First-principles data

adsorbate-free Mo(110) paired with hydroxylated monoclinic-phase ZrO2(-111) bearing 4.5 bridging OH per square nanometre, initial uptake of MoCl5 after the inhibitor pyridine (100 Pa; a full layer wherever it stays), precursor partial pressure 10 Pa
functional: transition-state theory on optB88-vdW//r2SCAN+rVV10 (no better than guessing on published processes)
remark: r2SCAN+rVV10 missed its lab check on sticking probabilities; first steps on ideal surfaces, not a film's selectivity; this approach missed its lab check on selectivity; uptake on Mo(110) may be too high; uptake on ZrO2 may be too high
decadic logarithm of the uptake rate ratio r(Mo(110))/r(ZrO2) at 250 °C: 0.0